{"formula": "O_i near a-Al2O3 on β-Ga2O3(-201)", "case": "3.3 Å inward from interface 1 in amorphous Al2O3, bonded to 3 Al at q = +2 and to 3 Al + 1 Ga at q = -2", "xc": "HISS", "remark": "one site in one model; shallow levels aren't counted; probably a metastable form; the defect moves or rebonds away from this site; its depth differs with its charge", "lowest-formation-energy charge state, E_F at VBM of β-Ga2O3 [e]": 2, "ground-state charge q at the n-type limit (E_F = CBM) of β-Ga2O3 [e]": -2}